- the reaction Ru(C6H6)(chd)* → Ru(cyclo[CH2CHCHCHCHCH])(C6H6)* + H* on Ru(0001) precovered with 7.5 O per nm², 1.59 nm² cell, chd: 1,3-cyclohexadiene: rev-vdW-DF2 (remark: this method missed its lab check on clean surfaces' barriers) ETS − EIS, with the adsorbed reactant as initial state 1.27 eV, transition-state destabilisation relative to the clean surface, both energies referenced to the gas (positive = less stable) 0.35 eV
- CH₃Cl* dissociation to CH₃* and Cl* on NiSi(010) with mixed Ni/Si termination (indexed with b < a < c): r²SCAN+rVV10//rev-vdW-DF2 (remark: the same calculation in rev-vdW-DF2 missed its lab check) ETS − EIS, with the adsorbed reactant as initial state 0.59 eV, Ea,app (from the gas-phase reactant) 0.14 eV
- reaction Hf(N(CH3)2)* → Hf(CH3NCH2)* + H* on Hf/N-terminated HfN(100): r²SCAN+rVV10//rev-vdW-DF2 (remark: the same calculation in rev-vdW-DF2 missed its lab check; the program warned about an electronic state; the barrier may be too low, as DFT didn't follow the whole path) ETS − EIS, with the adsorbed reactant as initial state 0.58 eV
- reaction Rh(acac)(cod)* → Rh(cyclo[CH2CH2CHCHCH2CHCHCH])(acac)* + H* on Rh(111) precovered with 10.2 H per nm², 1.57 nm² cell, acac: acetylacetonate, cod: 1,5-cyclooctadiene: rev-vdW-DF2 (remark: this method missed its lab check on clean surfaces' barriers) ETS − EIS, with the adsorbed reactant as initial state 0.92 eV
- reaction Ti(N(CH3)2)2(NH)Cl* → Ti(N(CH3)2)2(NH)* + Cl* on N/Ti-terminated TiN(100): rev-vdW-DF2 (remark: this method missed its lab check) ETS − EIS, with the adsorbed reactant as initial state 1.09 eV
- MoO₂F₂* dissociation to MoO₂F* + F* at the (321) surface of molybdenum: rev-vdW-DF2 (remark: this method missed its lab check; it probably has a faster way to split) ETS − EIS, with the adsorbed reactant as initial state 0.41 eV, Ea,app (from the gas-phase reactant) -4.77 eV
- the reaction star-C4* → CCC* + C* on Al/Co-terminated CoAl(110), star-C4: three bare carbon atoms around a fourth: rev-vdW-DF2 (remark: this method missed its lab check; the program warned about an electronic state) ETS − EIS, with the adsorbed reactant as initial state 0.59 eV
- cleavage of one H atom from adsorbed C₂H₄ to form CH₂CH* and H* on the Sc/Si termination of ScSi(010) (axes chosen so that c < a < b): optB88-vdW//rev-vdW-DF2 (remark: the same calculation in rev-vdW-DF2 missed its lab check) ETS − EIS, with the adsorbed reactant as initial state 0.90 eV, Ea,app (from the gas-phase reactant) -0.07 eV
- AlH(CH₃)Cl(ads) → Al(CH₃)Cl(ads) + H(ads) on Al-terminated γ-TiAl(110): rev-vdW-DF2 (remark: this method missed its lab check) ETS − EIS, with the adsorbed reactant as initial state 0.03 eV, Ea,app (from the gas-phase reactant) -1.76 eV
- the reaction CCC* → C2* + C* on Al/Ir-terminated IrAl(110): rev-vdW-DF2 (remark: this method missed its lab check) ETS − EIS, with the adsorbed reactant as initial state 1.28 eV
- cleavage of hydrogen from surface-bound CH₃CH₂CHC, with CH₃CHCHC and H both staying adsorbed, on tetragonal WSi₂(112) terminated by silicon: r²SCAN+rVV10//rev-vdW-DF2 (remark: the same calculation in rev-vdW-DF2 missed its lab check) ETS − EIS, with the adsorbed reactant as initial state 0.56 eV
- reaction Cu(acac)* → Cu* + acac* on Cu(111), acac: acetylacetonate: optB88-vdW//rev-vdW-DF2 (remark: the same calculation in rev-vdW-DF2 missed its lab check) ETS − EIS, with the adsorbed reactant as initial state 0.62 eV
- the reaction CO2* → CO* + O* on Si-terminated IrSi(011) (axes b < a < c): r²SCAN+rVV10//rev-vdW-DF2 (remark: the same calculation in rev-vdW-DF2 missed its lab check) ETS − EIS, with the adsorbed reactant as initial state 0.72 eV, Ea,app (from the gas-phase reactant) -0.51 eV
- Al(CH₃)₃F(ads) → Al(CH₃)₂F(ads) + CH₃(ads) on Al₃Ti(110) with Al termination: RPBE//rev-vdW-DF2 ETS − EIS, with the adsorbed reactant as initial state 0.31 eV
- CH₂CHCH* dissociation to CH₂CHC* + H* at the (211) surface of iridium: optB88-vdW//rev-vdW-DF2 (remark: the same calculation in rev-vdW-DF2 missed its lab check) ETS − EIS, with the adsorbed reactant as initial state 0.98 eV
- reaction Pt(CH2)(CH3)2(Cp)* → Pt(CH3)2(Cp)* + CH2* on Si-terminated PtSi(011) (axes b < a < c): RPBE//rev-vdW-DF2 ETS − EIS, with the adsorbed reactant as initial state 1.12 eV
- the reaction SiHCH3* → CH3* + SiH* on Ni-terminated δ-Ni2Si(100) (axes b < a < c): rev-vdW-DF2 (remark: this method missed its lab check) ETS − EIS, with the adsorbed reactant as initial state 0.96 eV
- Al(CH₃)Cl* dissociation to Al(CH₃)* + Cl* on the Al₃Sc(111) surface exposing both Al and Sc: r²SCAN+rVV10//rev-vdW-DF2 (remark: the same calculation in rev-vdW-DF2 missed its lab check) ETS − EIS, with the adsorbed reactant as initial state 0.19 eV
- the reaction SiBrCl3* → SiCl3* + Br* on Si-terminated C49-TiSi2(021) (axes a < c < b): RPBE//rev-vdW-DF2 (remark: the saddle is mainly another motion than the bond's breaking; the reactant is unbound in this method, so this means little) ETS − EIS, with the adsorbed reactant as initial state 0.96 eV
- the reaction SiH2Cl* → SiH2* + Cl* on Si-terminated HfSi(210) (axes b < c < a): rev-vdW-DF2 (remark: this method missed its lab check) ETS − EIS, with the adsorbed reactant as initial state 0.03 eV
- *SiHOH → *SiOH + *H on Mo₅Si₃(110) (Si-terminated): rev-vdW-DF2 (remark: this method missed its lab check; the barrier may be too low, as DFT didn't follow the whole path) ETS − EIS, with the adsorbed reactant as initial state 0.51 eV
- SiBrCH₃(ads) → CH₃(ads) + SiBr(ads) on Mo₃Si(110) with Si termination: RPBE//rev-vdW-DF2 ETS − EIS, with the adsorbed reactant as initial state 1.32 eV
- *SiCl₃N(CH₃)₂ → *SiCl₂N(CH₃)₂ + *Cl on TaSi₂(101̄2) (Si-terminated): rev-vdW-DF2 (remark: this method missed its lab check) ETS − EIS, with the adsorbed reactant as initial state 0.57 eV, Ea,app (from the gas-phase reactant) -0.17 eV
- surface reaction SiF₃I(a) → SiF₂I(a) + F(a) on the Si termination of hexagonal MoSi₂(101̄1): optB88-vdW//rev-vdW-DF2 (remark: the same calculation in rev-vdW-DF2 missed its lab check; a lower path, on which other bonds change too, may exist; further bonds break past the saddle) ETS − EIS, with the adsorbed reactant as initial state 1.11 eV, Ea,app (from the gas-phase reactant) 0.66 eV
- the reaction Hacac* → acac* + H* on Ru/Si-terminated CsCl-type RuSi(110), Hacac: acetylacetone (enol), acac: acetylacetonate: optB88-vdW//rev-vdW-DF2 (remark: the same calculation in rev-vdW-DF2 missed its lab check) ETS − EIS, with the adsorbed reactant as initial state 0.63 eV, Ea,app (from the gas-phase reactant) -0.32 eV
- the reaction AlH(CH3)2F* → AlH(CH3)2* + F* on Al-terminated RuAl(100): r²SCAN+rVV10//rev-vdW-DF2 (remark: the same calculation in rev-vdW-DF2 missed its lab check) ETS − EIS, with the adsorbed reactant as initial state 0.66 eV
- the reaction Ni(C2H4)Cl* → NiCl* + C2H4* on Al/Ni-terminated NiAl(110): rev-vdW-DF2 (remark: this method missed its lab check; only an estimate, as no saddle converged) ETS − EIS, with the adsorbed reactant as initial state 0.96 eV
- formation of MoF₃* and N* from MoNF₃* on the Mo/N-terminated β-Mo₂N(001) slab: r²SCAN+rVV10//rev-vdW-DF2 (remark: the same calculation in rev-vdW-DF2 missed its lab check) ETS − EIS, with the adsorbed reactant as initial state 2.11 eV
- the reaction SiClI* → SiI* + Cl* on Si-terminated ZrSi2(021) (axes c < a < b): RPBE//rev-vdW-DF2 (remark: the saddle is mainly another motion than the bond's breaking) ETS − EIS, with the adsorbed reactant as initial state 0.28 eV
- reaction Co(CO)* → Co* + CO* on Si-terminated CoSi2(111) precovered with 16.1 Si per nm², 1.12 nm² surface supercell: RPBE//rev-vdW-DF2 (remark: the saddle has no imaginary mode on a rigid slab; the top lies below the separated reactants or products) ETS − EIS, with the adsorbed reactant as initial state 1.86 eV, reverse activation barrier from the separately adsorbed products -0.01 eV, transition-state destabilisation relative to the clean surface, both energies referenced to the gas (positive = less stable) 0.85 eV
- SiClF₂* dissociation to SiF₂* + Cl* on the CoSi(100) surface exposing both Co and Si: r²SCAN+rVV10//rev-vdW-DF2 (remark: the same calculation in rev-vdW-DF2 missed its lab check; the slab's lower magnetic state isn't used; the top lies below the separated reactants or products) ETS − EIS, with the adsorbed reactant as initial state 0.12 eV
- reaction Al(CH3CH(CH2)CH3)2(N(CH3)2)* → Al(CH3CH(CH2)CH3)(N(CH3)2)* + CH3CH(CH2)CH3* on Al-terminated Al3Ta(110): RPBE//rev-vdW-DF2 (remark: the saddle is mainly another motion than the bond's breaking; the top lies below the separated reactants or products) ETS − EIS, with the adsorbed reactant as initial state -0.08 eV, Ea,app (from the gas-phase reactant) -0.27 eV